Computed values

crystal & system & theory & remark & result \\
\hline
Ga2O3 in the amorphous state & O atom (neighbours Ga at 1.90 Å (which has 4 O), Ga at 2.00 Å (4 O), Ga at 2.12 Å (4 O), Ga at 2.14 Å (5 O); 2.28 Å from the defect) at an O vacancy (charge 0; the missing O was bonded to 3 Ga; nearest metals Ga at 1.5 Å, Ga at 1.7 Å, Ga at 2.0 Å, Ga at 2.8 Å and Ga at 3.1 Å) & r²SCAN ΔSCF & not checked against measurements; a learned potential made the glass & core-level O 1s binding-energy shift (relative to its element's mean in the defect-free film) 0.64 eV \\
clean Ru(0001) surface & surface Ru atom (bonded to 9 Ru, and to N and Hf of the adsorbate; 0.1 Å above the adsorbate-free surface's top heavy atom; one of 2 alike) beside the adsorbed product of the step Hf(NMe2)4 → Hf(NMe2)3* + NMe2*, 0.99 nm⁻² coverage & r²SCAN ΔSCF on r²SCAN+rVV10 geometries & its lab check passed, but had no case like this; the product may have lower forms & core-level Ru 3d5/2 binding energy (from the Fermi level, calibrated to one measured line) 279.81 eV; core-level Ru 3d5/2 binding-energy shift (relative to the substrate's own line) -0.19 eV; initial-state part of the Ru 3d5/2 shift (relative to the substrate's own line) -0.21 eV; final-state (screening) part of the Ru 3d5/2 shift (relative to the substrate's own line) 0.02 eV \\